compound	system	functional	remark	infrared intensity per cell for polarization perpendicular to the surface [km/mol]
amorphous SiO2 with 4.1 OH/nm²	band of the bend of OH bonded to Si (mixed with the Si-O stretch of OH bonded to Si; motion of the slab's own bonds; the 3rd highest in wavenumber of 3 such; 2 modes per cell) at the reacting site before the step O-H* + SiMe3(NC4H8) → O-SiMe2(NC4H8)* + CH4, lateral cell size 1.5 nm²	DFT (PBEsol)	not checked against measurements; one small patch, and a learned potential made the glass	85
amorphous InGaZnO4 with 6.9 OH/nm²	band of the bend of OH bonded to two Zn (the lower in wavenumber of 2 such; one mode per cell) at the reacting site after the step O-HfCl3* + H2O → O-HfCl2(OH)* + HCl (earlier: HfCl4 binds at O-H and loses Cl as HCl), lateral cell size 1.2 nm²	DFT (PBEsol)	not checked against measurements; one small patch, and a learned potential made the glass; other bonds also changed, which the equation doesn't show; the product may have lower forms; less sure, as it couples to atoms that were held	0.8
H/Si(111) at 1 ML coverage (one H atop each surface Si)	band of the rock of CH3 bonded to N (mixed with the rock of CH3 bonded to C; the lower in wavenumber of 2 such; 6 modes per cell) at the reacting site after the step Si-H* + Hf(NEtMe)4 → Si-Hf(NEtMe)3* + HNEtMe, lateral cell size 1.2 nm²	rev-vdW-DF2	not checked against measurements; the product may have lower forms	10
bare Ir(111) surface	band of the skeletal bend at CH bonded to two C and Ru (mixed with the antisymmetric Ru-C stretch of CH bonded to two C and Ru; the lower in wavenumber of 2 such; 2 modes per cell) at the reacting site after the step RuCp2 → Ru(C5H5)* + C5H5*, lateral cell size 1.0 nm²	rev-vdW-DF2	not checked against measurements; the product may have lower forms	0.1
bare Ru(0001) surface	band of the Mo-F stretch of F bonded to Mo and Ru (mixed with the skeletal bend at Mo bonded to five F and three Ru; skeletal bend at Ru bonded to F and 9 Ru; the lower in wavenumber of 2 such; one mode per cell) at the reacting site after the step MoF6 → MoF5* + F*, lateral cell size 1.0 nm²	rev-vdW-DF2	not checked against measurements; the product may have lower forms	5.0
β-Si3N4(0001) surface terminated with 6.0 NH2 and 6.0 NH per nm²	band of the bend of NH bonded to two Si (mixed with the antisymmetric Si-N stretch of NH bonded to two Si; the higher in wavenumber of 2 such; 2 modes per cell) at the reacting site after the step Mo(CO)6 → Mo(CO)5* + CO, lateral cell size 1.5 nm²	rev-vdW-DF2	not checked against measurements; the product may have lower forms	23
hydroxyl-terminated monoclinic HfO2(-111) with 2.3 terminal and 2.3 bridged OH per nm²	band of the symmetric C-H stretch of CH2 bonded to two C (one mode per cell) at the reacting site after the step O-H* + Ru(EtCp)(dmpd) → O-Ru(EtCp)* + Hdmpd (dmpd = 2,4-dimethylpentadienyl), lateral cell size 1.3 nm²	r2SCAN+rVV10	not checked against measurements; the product may have lower forms	18
hydroxylated (0001) surface of hexagonal La2O3 with 10.0 OH groups per square nanometer	band of the bend of OH bonded to Hf and two La (the 3rd highest in wavenumber of 3 such; one mode per cell) at the reacting site before the step O-H* + O-HfCl3* → (O)2HfCl2* + HCl (earlier: HfCl4 binds at O-H and loses Cl as HCl), lateral cell size 1.2 nm²	r2SCAN+rVV10	not checked against measurements; one of several forms of this termination	29
4H-SiC(0001) with each surface Si atom singly terminated by hydrogen	band of the Si-H stretch of SiH bonded to three C (4 modes per cell) at the reacting site after the step Si-H* + Hf(NMe2)4 → Si-Hf(NMe2)3* + HNMe2, lateral cell size 1.0 nm²	DFT (PBEsol)	not checked against measurements; the product may have lower forms	66